Formula; Symmetry; System; Method; Electron affinity [eV]
(10-10)-oriented ordered PbS0.75Se0.25 surface; R-3m; 3.6 Å thin film; LDA; 4.18